DFT results

harmonic transition-state theory on rev-vdW-DF2 predicts that the reaction AlH2(Me-amd)* → AlH2* + Me-amd* on Rh(111) (Me-amd: N,N'-dimethylacetamidinate) (remark: this method missed its lab check on barriers; a bond is so stretched that an adsorbate may be little more than its pieces) has a log10(k_f/s⁻¹) at 200 °C of 2.8, a log10(k_f/s⁻¹) at 300 °C of 4.0, a log10(k_f/s⁻¹) at 400 °C of 4.9 and a log10 of the reverse rate coefficient in s⁻¹ per surface site at 300 °C, for unit coverages of the reacting species of 11.3.
RPBE//r²SCAN+rVV10 gives the reaction Zn(hfac)2* → Zn(hfac)2(g) at the added Zn atom (originally bonded to 5 F) on ZnF2(110) carrying one additional ZnF2 formula unit (A = 1.65 nm² per surface cell) (remark: not checked against measurements; a structure isn't fully relaxed) a desorption energy of the volatile etch product of -0.98 eV.
r²SCAN+rVV10 gives a surface W atom (bonded to 10 W, and to Hf of the adsorbate; 0.1 Å below the adsorbate-free surface's top heavy atom) beside intact adsorbed HfF4 on pristine tungsten (110) substrate (0.88 nm⁻² coverage) a lower end of the W–W bond-length range of 2.63 Å, a largest bond length d(W–W) of 3.30 Å and a d(W–Hf_ads) of 2.77 Å.
HSE06 gives fluorite-type lanthanum dihydride (r2SCAN lattice parameters and atomic positions) an average Fermi velocity of 6.75 ×10⁵ m/s.